DFT results

## TiAgAl in I4mm
DFT-r2SCAN results
bulk elastic modulus: 119 GPa

## GaAlN2 in R-3m
DFT-PBEsol results
bulk elastic modulus: 248 GPa

## cadmium indium aluminum oxide (CdInAlO4) in R3m
PET-OMat-S (machine-learned potential) results
bulk elastic modulus: 145 GPa

## pyrite-type ruthenium disulfide in Pa-3
DFT-PBEsol results
bulk elastic modulus: 197 GPa

## Al5BN6 in P31m
DFT-PBEsol results
bulk elastic modulus: 222 GPa

## Ca2PBr in R-3m
PET-OMat-S (machine-learned potential) results
bulk elastic modulus: 34 GPa

## intermetallic NbMo2 in P-3m1
DFT-r2SCAN results
bulk elastic modulus: 239 GPa

## CsCl-type rhodium aluminide
DFT-PBEsol results
bulk elastic modulus: 213 GPa